formula  symmetry  case  method  remark  result
NbHfCN  P4/mmm  +0.5% biaxial strain in the (001) plane  DFT-PBEsol  -  lowest optical phonon frequency at Γ (imaginary shown as negative) 173.3 cm^-1
Al2NP  P3m1  -  DFT (LDA)  -  E_form -0.9 eV/atom
elpasolite Cs2NaBiF6  Fm-3m  -  DFT (r2SCAN)  -  CBM effective mass 4.21 m0
Al5ScN6  R3  +3% biaxial strain in the (11-20) plane  GLLB-SC  -  hole effective mass (harmonic mean over directions) 2.316 m0
cubic perovskite HfCaO3  -  at 1.5 GPa  HSEsol  -  calculated direct gap Eg,dir 5.635 eV
K4CdP2  R-3m  -1.6% uniaxial strain along [11-20]  DFT-PBEsol  -  V/N 35 Å³ per atom
Re2Hf  P6_3/mmc  +1.5% biaxial strain in the (0001) plane, other dimensions held  SevenNet-l3i5 (machine-learned potential)  without LO-TO splitting  maximum zone-center phonon frequency (no LO-TO splitting) 248 cm^-1
Ni2Pt2SiGe3  Pm  -  SevenNet-0 (machine-learned potential)  -  E_form -0.4 eV/atom
VMo2GeSi5  Cm  -  DFT-PBEsol  -  E_form -0.5 eV/atom
Hg2SSe  Pmn21  -  DFT-PBEsol  -  mass per unit volume 7.811 g cm⁻³; average nearest-neighbor distance 2.572 Å
W5Mo3N8  C2/m  -1.2% uniaxial strain along [001]  TPSS  -  V/N 10 Å³ per atom
WCoP  Pnma  +2.4% biaxial strain in the (001) plane  DFT-PBE  -  electronic density of states near the Fermi level (within about 0.4 eV) 0.621 states/eV per atom; elastic strain energy 18.53 meV/atom; ⟨σ∥⟩ (tension positive) 9.811 GPa
Al6CuPt2  I4/mmm  +1.5% biaxial strain in the (001) plane  DFT-PBE  -  electronic density of states near the Fermi level (within about 0.2 eV) 0.369 states/eV per atom; ⟨σ∥⟩ (tension positive) 2.215 GPa
InSnTe2  P4/mmm  -0.5% biaxial strain in the (001) plane  DFT-PBEsol  -  electronic density of states near the Fermi level (within about 0.2 eV) 0.420 states/eV per atom; average electron speed at the Fermi level 6.020 10⁵ m/s; elastic strain energy 0.565 meV/atom; ⟨σ∥⟩ (tension positive) -0.429 GPa
Co9WTaTi  P3m1  -2.4% uniaxial strain along [0001]  revTPSS  -  electronic density of states near the Fermi level (within about 0.4 eV) 0.915 states/eV per atom
Nb2Li16N8O  R-3  +1.6% biaxial strain in the (0001) plane, other dimensions held  DFT-PBE  -  average nearest-neighbor distance 2.030 Å; shortest bond length from O to its first coordination sphere 1.951 Å; maximum first-shell O–neighbour separation r_max 2.075 Å
delta′-Al3Li  -  +0.75% uniaxial strain along [111]  DFT-PBE  -  electronic density of states near the Fermi level (within about 0.2 eV) 0.315 states/eV per atom; average electron speed at the Fermi level 11.92 10⁵ m/s
TaHfC2  R-3m  -  DFT-PBEsol  -  V/N 12 Å³ per atom
GeSc2SeTe3  -  free-standing 2D crystal, -0.5% biaxial strain in its plane  rev-vdW-DF2  doubtful  electron affinity (EA) 4.9 eV
Al3Ga2Sc3N8  Pm  -  DFT-PBEsol  -  V/N 12 Å³ per atom
HfGeSi2O8  P1  -  DFT (r2SCAN)  -  CBM effective mass 1.98 m0
Al3Y  Fm-3m  -  r2SCAN+rVV10  -  electronic density of states near the Fermi level (within about 0.2 eV) 0.554 states/eV per atom; average electron speed at the Fermi level 7.774 10⁵ m/s
Ti2PbSrO6  Pmm2  at 4 GPa  DFT-PBE  -  cell length a 3.909 Å; b lattice parameter 7.831 Å; unit-cell edge length c 4.015 Å; mass per unit volume 6.574 g cm⁻³; average nearest-neighbor distance 2.036 Å; shortest bond length from Ti to its first coordination sphere 1.826 Å
RuTiSr2O6  I4/m  +2.4% biaxial strain in the (001) plane  LAK  -  magnetic moment per atom 0.2 μ_B/atom
Ti2CaSrO6  Amm2  -  revPBE  -  V/N 12 Å³ per atom
MgSnSeTe  P-6m2  -  DFT (LDA)  -  V/N 35 Å³ per atom
MgGeN2  P-6m2  -  PET-OMat-S (machine-learned potential)  without LO-TO splitting  maximum zone-center phonon frequency (no LO-TO splitting) 621 cm^-1
scheelite-type ReAgO4  -  +3.6% biaxial strain in the (100) plane, other dimensions held  DFT (r2SCAN)  -  elastic strain energy 9.846 meV/atom; ⟨σ∥⟩ (tension positive) 3.192 GPa
FeBaSTe  Pmm2  -  DFT-PBEsol  -  electronic density of states near the Fermi level (within about 0.2 eV) 1.041 states/eV per atom; spin polarisation in the vicinity of the Fermi level -63.14 %; largest single-site spin moment (m_max) 2.568 Bohr magnetons
BiCrSrPbSe6  F-43m  -  SevenNet-l3i5 (machine-learned potential)  -  E_form -0.4 eV/atom
TaCd3  I4/mmm  at 8 GPa  PET-OMat-S (machine-learned potential)  -  V/N 19 Å³ per atom
TiSnS4  Imma  -0.5% uniaxial strain along [010]  DFT-PBE  -  elastic strain energy 0.131 meV/atom; uniaxial normal stress (compression negative) -0.289 GPa